Formula; Case; Theory; Remark; Result
gas-phase reaction GeCl2(NH2Me) → GeCl2 + MeNH2; -; ωB97M-V//PBE0-D3(BJ); not checked against measurements; "ΔH_diss(298 K) of the bond 102.4 kJ mol⁻¹; reaction Gibbs energy, ΔrG, at T = 298 K and p = 1 bar 57 kJ mol⁻¹; reaction Gibbs energy, ΔrG, at T = 500 K and p = 1 bar 25 kJ mol⁻¹; reaction Gibbs energy, ΔrG, at T = 700 K and p = 1 bar -6 kJ mol⁻¹"
the gas-phase reaction In(tfac) → In + tfac; tfac: trifluoroacetylacetonato; r²SCAN-D4//PBE0-D3(BJ); "not checked against measurements; spin-orbit coupling is treated only roughly"; ΔH_diss(298 K) of the bond 388.4 kJ mol⁻¹
gas-phase reaction BiH2(vinyl) → BiH2 + vinyl; -; CCSD(T)//PBE0-D3(BJ); not checked against measurements; ΔH_diss(298 K) of the bond 235.0 kJ mol⁻¹
the gas-phase reaction GaMe2(NMe2) → GaMe(NMe2) + Me; -; ωB97M(2)//PBE0-D3(BJ); not checked against measurements; ΔH_diss(298 K) of the bond 326.0 kJ mol⁻¹
gas-phase reaction SiHMe(OEt)2 → SiMe(OEt)2 + H; -; ωB97M(2)//PBE0-D3(BJ); -; ΔH_diss(298 K) of the bond 401.8 kJ mol⁻¹
gas-phase reaction SnH2(NH3) → SnH2 + NH3; -; ωB97M-V//PBE0-D3(BJ); not checked against measurements; "ΔH_diss(298 K) of the bond 81.6 kJ mol⁻¹; reaction Gibbs energy, ΔrG, at T = 298 K and p = 1 bar 45 kJ mol⁻¹; reaction Gibbs energy, ΔrG, at T = 500 K and p = 1 bar 19 kJ mol⁻¹; reaction Gibbs energy, ΔrG, at T = 700 K and p = 1 bar -5 kJ mol⁻¹"
the gas-phase reaction TiH2 → TiH + H; -; ωB97M-V//PBE0-D3(BJ); not checked against measurements; "ΔH_diss(298 K) of the bond 269.5 kJ mol⁻¹; reaction Gibbs energy, ΔrG, at T = 298 K and p = 1 bar 240 kJ mol⁻¹; reaction Gibbs energy, ΔrG, at T = 500 K and p = 1 bar 219 kJ mol⁻¹; reaction Gibbs energy, ΔrG, at T = 700 K and p = 1 bar 198 kJ mol⁻¹"
gas-phase reaction FeCpCl(CO)2 → FeCp(CO)2 + Cl; -; PBE0-D3(BJ); -; "ΔH_diss(298 K) of the bond 280.5 kJ mol⁻¹; ΔrS(298 K, 1 bar) 143 J/(mol K)"
gas-phase reaction LaCp2(iPr) → LaCp2 + iPr; -; ωB97M(2)//PBE0-D3(BJ); not checked against measurements; ΔH_diss(298 K) of the bond 240.6 kJ mol⁻¹
gas-phase reaction HfF4(NHMe2) → HfF4 + HNMe2; -; r²SCAN-D4//PBE0-D3(BJ); not checked against measurements; ΔH_diss(298 K) of the bond 112.7 kJ mol⁻¹
gas-phase reaction TiCl3(hmds) → TiCl3 + hmds; hmds: bis(trimethylsilyl)amido; CCSD(T)//PBE0-D3(BJ); not checked against measurements; ΔH_diss(298 K) of the bond 385.7 kJ mol⁻¹
gas-phase reaction Hf(NMe2)3(OCH2CF3) → Hf(NMe2)3 + OCH2CF3; -; CCSD(T)//PBE0-D3(BJ); not checked against measurements; ΔH_diss(298 K) of the bond 535.3 kJ mol⁻¹
gas-phase reaction SiH2(NEt2)2 → SiH2(NEt2) + NEt2; -; r²SCAN-D4//PBE0-D3(BJ); not checked against measurements; ΔH_diss(298 K) of the bond 346.1 kJ mol⁻¹
gas-phase reaction GaH2(iPr) → GaH2 + iPr; -; CCSD(T)//PBE0-D3(BJ); not checked against measurements; ΔH_diss(298 K) of the bond 284.8 kJ mol⁻¹
gas-phase reaction AlH2(OtBu) → AlH(OtBu) + H; -; PBE0-D3(BJ); not checked against measurements; "ΔH_diss(298 K) of the bond 331.4 kJ mol⁻¹; ΔrS(298 K, 1 bar) 119 J/(mol K)"
gas-phase reaction BMe2(NCO) → BMe2 + NCO; -; PBE0-D3(BJ); not checked against measurements; "ΔH_diss(298 K) of the bond 562.1 kJ mol⁻¹; ΔrS(298 K, 1 bar) 165 J/(mol K)"
gas-phase reaction SnH → Sn + H; -; CCSD(T)//PBE0-D3(BJ); spin-orbit coupling is treated only roughly; ΔH_diss(298 K) of the bond 233.7 kJ mol⁻¹
gas-phase reaction W(NtBu)2(OMe)2 → W(NtBu)2(OMe) + OMe; -; ωB97M(2)//PBE0-D3(BJ); not checked against measurements; ΔH_diss(298 K) of the bond 422.7 kJ mol⁻¹
gas-phase reaction BMe2(NSi2H6) → BMe2 + NSi2H6; NSi2H6: disilylamido; r²SCAN-D4//PBE0-D3(BJ); not checked against measurements; ΔH_diss(298 K) of the bond 524.0 kJ mol⁻¹
the gas-phase reaction SeMe(OSiMe3) → SeMe + OSiMe3; -; ωB97M-V//PBE0-D3(BJ); not checked against measurements; "ΔH_diss(298 K) of the bond 269.8 kJ mol⁻¹; reaction Gibbs energy, ΔrG, at T = 298 K and p = 1 bar 220 kJ mol⁻¹; reaction Gibbs energy, ΔrG, at T = 500 K and p = 1 bar 184 kJ mol⁻¹; reaction Gibbs energy, ΔrG, at T = 700 K and p = 1 bar 149 kJ mol⁻¹"
gas-phase reaction BMe2(Me-amd) → BMe(Me-amd) + Me; Me-amd: N,N'-dimethylacetamidinato; PBE0-D3(BJ); not checked against measurements; "ΔH_diss(298 K) of the bond 326.1 kJ mol⁻¹; ΔrS(298 K, 1 bar) 168 J/(mol K)"
the gas-phase reaction SnHBr3 → SnHBr2 + Br; -; r²SCAN-D4//PBE0-D3(BJ); -; ΔH_diss(298 K) of the bond 300.7 kJ mol⁻¹
gas-phase reaction TiCl3(NHtBu) → TiCl3 + NHtBu; -; ωB97M(2)//PBE0-D3(BJ); not checked against measurements; ΔH_diss(298 K) of the bond 336.4 kJ mol⁻¹
the gas-phase reaction P(OH)2 → P(OH) + OH; -; r²SCAN-D4//PBE0-D3(BJ); not checked against measurements; ΔH_diss(298 K) of the bond 388.9 kJ mol⁻¹
gas-phase reaction Ru(C2H4)(CO)4 → Ru(C2H4)(CO)3 + CO; -; CCSD(T)//PBE0-D3(BJ); -; ΔH_diss(298 K) of the bond 138.2 kJ mol⁻¹
the gas-phase reaction SnMe3(tBu) → SnMe3 + tBu; -; CCSD(T)//PBE0-D3(BJ); -; ΔH_diss(298 K) of the bond 262.7 kJ mol⁻¹
the gas-phase reaction TeMeEt → TeMe + Et; -; PBE0-D3(BJ); spin-orbit coupling is treated only roughly; "ΔH_diss(298 K) of the bond 206.4 kJ mol⁻¹; ΔrS(298 K, 1 bar) 166 J/(mol K)"
gas-phase reaction Sn(hmds)2 → Sn(hmds) + hmds; hmds: bis(trimethylsilyl)amido; r²SCAN-D4//PBE0-D3(BJ); not checked against measurements; ΔH_diss(298 K) of the bond 303.6 kJ mol⁻¹
the gas-phase reaction BMe3(NH3) → BMe3 + NH3; -; CCSD(T)//PBE0-D3(BJ); -; ΔH_diss(298 K) of the bond 60.0 kJ mol⁻¹
the gas-phase reaction SnH2I2 → SnH2I + I; -; PBE0-D3(BJ); -; "ΔH_diss(298 K) of the bond 256.6 kJ mol⁻¹; ΔrS(298 K, 1 bar) 137 J/(mol K)"
gas-phase reaction Rh(MeCp)(chd) → Rh(MeCp) + chd; chd: 1,3-cyclohexadiene; ωB97M-V//PBE0-D3(BJ); "not checked against measurements; unsure, as CCSD(T) disagrees"; "ΔH_diss(298 K) of the bond 311.8 kJ mol⁻¹; reaction Gibbs energy, ΔrG, at T = 298 K and p = 1 bar 249 kJ mol⁻¹; reaction Gibbs energy, ΔrG, at T = 500 K and p = 1 bar 204 kJ mol⁻¹; reaction Gibbs energy, ΔrG, at T = 700 K and p = 1 bar 160 kJ mol⁻¹"
gas-phase reaction Ba(dmae)2 → Ba(dmae) + dmae; dmae: 2-dimethylaminoethoxo; ωB97M(2)//PBE0-D3(BJ); not checked against measurements; ΔH_diss(298 K) of the bond 427.3 kJ mol⁻¹